DFT results

Q: What does r²SCAN give for vanadium replacing titanium in TiZr<sub>2</sub>GeO<sub>8</sub> (C222, no. 21) (1/4 substitution)?
A: The M<sub>tot</sub> per cell is 1 μ_B and the maximum atom-resolved spin moment is 0.815 μ_B.

Q: What does r²SCAN give for GaAlRb<sub>2</sub>Se<sub>3</sub>S (P1, no. 1)?
A: The cell volume per atom is 31 Å³/atom.

Task: estimate the rVV10 result for the neutral fluorine vacancy (V<sub>F</sub>) (site 4 of 4) in Ge<sub>2</sub>OF<sub>4</sub> (Cc, no. 9) (periodic cell with 28 atoms).
Answer: calculated largest energy gap near the Fermi level 1.700 eV and calculated HOMO-LUMO gap 0.000 eV

Q: What does HSEsol give for a thin (110)-oriented layer of Ag<sub>4</sub>Au (approx. thickness: 9 Å, orientation: {210} (parent cubic basis))?
A: The calculated band-gap energy is 0.0 eV.